Calculated properties

| Formula | Case | Functional | Remark | Result |
|---|---|---|---|---|
| SiH$_2$(CH$_3$)$_2$(ads) → SiH(CH$_3$)$_2$(ads) + H(ads) on the Mo(110) surface | - | harmonic transition-state theory on rev-vdW-DF2 | this method missed its lab check on barriers; it probably has a faster way to split | log10 of the forward rate constant in s⁻¹ (200 °C) 12.7; log10 of the forward rate constant in s⁻¹ (300 °C) 12.7; log10 of the forward rate constant in s⁻¹ (400 °C) 12.7; log10 of the backward rate constant in s⁻¹ (300 °C, per site at unit coverages) 10.3; log10 of the reaction probability per collision from the gas (300 °C) 0.0 |
| conversion of the ring species cyclo[CCCH$_2$CH$_2$CCHCH$_2$CH$_2$]* to cyclo[CCCH$_2$CH$_2$CCCH$_2$CH$_2$]* with release of H* onto Ir(211) | - | harmonic transition-state theory on RPBE//rev-vdW-DF2 | a much lower path may exist | log10 of the forward rate constant in s⁻¹ (200 °C) 0.0; log10 of the forward rate constant in s⁻¹ (300 °C) 2.5; log10 of the forward rate constant in s⁻¹ (400 °C) 4.2; log10 of the backward rate constant in s⁻¹ (300 °C, per site at unit coverages) 6.7 |
| dissociation of adsorbed SiCl into adsorbed Cl and adsorbed Si on the Si-terminated Mo$_5$Si$_3$(110) surface | - | harmonic transition-state theory on rev-vdW-DF2 | this method missed its lab check on barriers; the saddle is mainly another motion than the bond's breaking | log10 of the forward rate constant in s⁻¹ (200 °C) 2.8; log10 of the forward rate constant in s⁻¹ (300 °C) 4.6; log10 of the forward rate constant in s⁻¹ (400 °C) 5.8; log10 of the backward rate constant in s⁻¹ (300 °C, per site at unit coverages) 3.7 |
| surface reaction CH$_3$NH(a) → CH$_3$(a) + NH(a) on NiSi(010) terminated by both Ni and Si atoms (cell with b < a < c) | - | harmonic transition-state theory on optB88-vdW//rev-vdW-DF2 | the same calculation in rev-vdW-DF2 missed its lab check on barriers | log10 of the forward rate constant in s⁻¹ (200 °C) -5.5; log10 of the forward rate constant in s⁻¹ (300 °C) -2.2; log10 of the forward rate constant in s⁻¹ (400 °C) 0.1; log10 of the backward rate constant in s⁻¹ (300 °C, per site at unit coverages) -10.7 |
| *CH$_3$CH → *CH$_3$ + *CH on the Si-terminated (111) facet of CoSi$_2$ | - | harmonic transition-state theory on r²SCAN+rVV10//rev-vdW-DF2 | the same calculation in rev-vdW-DF2 missed its lab check on barriers | log10 of the forward rate constant in s⁻¹ (200 °C) -9.5; log10 of the forward rate constant in s⁻¹ (300 °C) -5.5; log10 of the forward rate constant in s⁻¹ (400 °C) -2.7; log10 of the backward rate constant in s⁻¹ (300 °C, per site at unit coverages) -1.9 |
| Zn(C2H5)2F* + RuF4* → Ru(C2H5)F4* + Zn(C2H5)F* on Ru(0001) | - | harmonic transition-state theory on RPBE//rev-vdW-DF2 | only an estimate, as no saddle converged | log10 of the forward rate constant in s⁻¹ (200 °C, per site at unit coverages) 8.8; log10 of the forward rate constant in s⁻¹ (300 °C, per site at unit coverages) 9.5; log10 of the forward rate constant in s⁻¹ (400 °C, per site at unit coverages) 10.0; log10 of the backward rate constant in s⁻¹ (300 °C, per site at unit coverages) 1.2 |
| the reaction TiCp2* → Ti(cyclo[CCHCHCHCH])(Cp)* + H* on Si-terminated C54-TiSi2(111) | - | harmonic transition-state theory on rev-vdW-DF2 | this method missed its lab check on barriers | log10 of the forward rate constant in s⁻¹ (200 °C) 8.8; log10 of the forward rate constant in s⁻¹ (300 °C) 9.3; log10 of the forward rate constant in s⁻¹ (400 °C) 9.7; log10 of the backward rate constant in s⁻¹ (300 °C, per site at unit coverages) 3.9 |
| decomposition of adsorbed Al(C$_2$H$_5$)$_2$F to adsorbed Al(C$_2$H$_5$)F and adsorbed C$_2$H$_5$ on Al/Ni-terminated NiAl(110) | - | harmonic transition-state theory on rev-vdW-DF2 | this method missed its lab check on barriers | log10 of the forward rate constant in s⁻¹ (200 °C) 9.3; log10 of the forward rate constant in s⁻¹ (300 °C) 9.8; log10 of the forward rate constant in s⁻¹ (400 °C) 10.1; log10 of the backward rate constant in s⁻¹ (300 °C, per site at unit coverages) 10.4; log10 of the reaction probability per collision from the gas (300 °C) 0.0 |
| formation of Ti(CH$_3$)Cl$_2$* and CH$_3$C(CH$_2$)CH$_3$* from Ti(CH$_3$C(CH$_2$)CH$_3$)(CH$_3$)Cl$_2$* on the Al-terminated (110) facet of γ-phase TiAl | - | harmonic transition-state theory on optB88-vdW//rev-vdW-DF2 | the same calculation in rev-vdW-DF2 missed its lab check on barriers; no saddle, as the path falls straight to the products | log10 of the forward rate constant in s⁻¹ (200 °C) 12.8; log10 of the forward rate constant in s⁻¹ (300 °C) 13.1; log10 of the forward rate constant in s⁻¹ (400 °C) 13.1; log10 of the backward rate constant in s⁻¹ (300 °C, per site at unit coverages) 10.6 |
| SiBrCl$_2$* → SiCl$_2$* + Br* on the Si-terminated (10-11) surface of hexagonal MoSi$_2$ | - | harmonic transition-state theory on r²SCAN+rVV10//rev-vdW-DF2 | the same calculation in rev-vdW-DF2 missed its lab check on barriers; the surface itself rearranges | log10 of the forward rate constant in s⁻¹ (200 °C) 12.3; log10 of the forward rate constant in s⁻¹ (300 °C) 12.4; log10 of the forward rate constant in s⁻¹ (400 °C) 12.5; log10 of the backward rate constant in s⁻¹ (300 °C, per site at unit coverages) 3.0 |
| surface reaction CH$_3$Cl(a) → CH$_3$(a) + Cl(a) on the N termination of ε-TaN(10-11) | - | harmonic transition-state theory on rev-vdW-DF2 | this method missed its lab check on barriers | log10 of the forward rate constant in s⁻¹ (200 °C) 11.9; log10 of the forward rate constant in s⁻¹ (300 °C) 12.3; log10 of the forward rate constant in s⁻¹ (400 °C) 12.5; log10 of the backward rate constant in s⁻¹ (300 °C, per site at unit coverages) -10.2; log10 of the reaction probability per collision from the gas (300 °C) 0.0 |
| dehydrogenation of CH$_3$CH$_2$OH* to CH$_3$CH$_2$O* by adsorbed N,N'-dimethylacetamidinate to form the adsorbed amidine on Rh(111) | HMe-amd: N,N'-dimethylacetamidine, Me-amd: N,N'-dimethylacetamidinate | harmonic transition-state theory on RPBE//rev-vdW-DF2 | - | log10 of the forward rate constant in s⁻¹ (200 °C, per site at unit coverages) 3.8; log10 of the forward rate constant in s⁻¹ (300 °C, per site at unit coverages) 4.9; log10 of the forward rate constant in s⁻¹ (400 °C, per site at unit coverages) 5.7; log10 of the backward rate constant in s⁻¹ (300 °C, per site at unit coverages) 10.2 |
| AlCl2I* → AlCl2* + I* on Al/Ir-terminated IrAl(110) | - | harmonic transition-state theory on RPBE//rev-vdW-DF2 | - | log10 of the forward rate constant in s⁻¹ (200 °C) 12.1; log10 of the forward rate constant in s⁻¹ (300 °C) 12.1; log10 of the forward rate constant in s⁻¹ (400 °C) 12.2; log10 of the backward rate constant in s⁻¹ (300 °C, per site at unit coverages) 9.2; log10 of the reaction probability per collision from the gas (300 °C) 0.0 |
| AlClF$_2$* → AlF$_2$* + Cl* on the Al-terminated Al$_3$Ti(110) surface | - | harmonic transition-state theory on r²SCAN+rVV10//rev-vdW-DF2 | the same calculation in rev-vdW-DF2 missed its lab check on barriers | log10 of the forward rate constant in s⁻¹ (200 °C) 7.4; log10 of the forward rate constant in s⁻¹ (300 °C) 8.4; log10 of the forward rate constant in s⁻¹ (400 °C) 9.1; log10 of the backward rate constant in s⁻¹ (300 °C, per site at unit coverages) 12.1; log10 of the reaction probability per collision from the gas (300 °C) 0.0 |
| the reaction CH3CH(CH)OH* → CH3CH(C)OH* + H* on Co(0001) | - | harmonic transition-state theory on optB88-vdW//rev-vdW-DF2 | the same calculation in rev-vdW-DF2 missed its lab check on barriers | log10 of the forward rate constant in s⁻¹ (200 °C) 11.6; log10 of the forward rate constant in s⁻¹ (300 °C) 12.0; log10 of the forward rate constant in s⁻¹ (400 °C) 12.2; log10 of the backward rate constant in s⁻¹ (300 °C, per site at unit coverages) 7.7 |
| CH$_3$CH(CH$_2$)NCHCNC(CH$_2$)CH$_2$ + O → CH$_3$CH(CH)NCHCNC(CH$_2$)CH$_2$ + OH reaction with all species adsorbed on Ni(111) | - | harmonic transition-state theory on optB88-vdW//rev-vdW-DF2 | the same calculation in rev-vdW-DF2 missed its lab check on barriers | log10 of the forward rate constant in s⁻¹ (200 °C, per site at unit coverages) 1.7; log10 of the forward rate constant in s⁻¹ (300 °C, per site at unit coverages) 3.8; log10 of the forward rate constant in s⁻¹ (400 °C, per site at unit coverages) 5.2; log10 of the backward rate constant in s⁻¹ (300 °C, per site at unit coverages) 3.8 |